Calculated properties

Compound & Symmetry & System & Method & Remark & Maximum zone-center phonon frequency (no LO-TO splitting) [cm⁻¹] \\
\hline
CsCl-type PdAl & - & applied [110]–[001] shear of +3.38% & MEAM (force field) & without LO-TO splitting & 278 \\
MgYAg2Si2 & P-3m1 & - & PET-OMat-S (machine-learned potential) & without LO-TO splitting & 275 \\
Li3Ga & Fm-3m, no. 225 & biaxial ε_∥ = -3.6%, (110) plane & PBEsol & without LO-TO splitting & 440 \\
palladium monogermanide & P2_13, no. 198 & - & optB88-vdW & without LO-TO splitting & 162 \\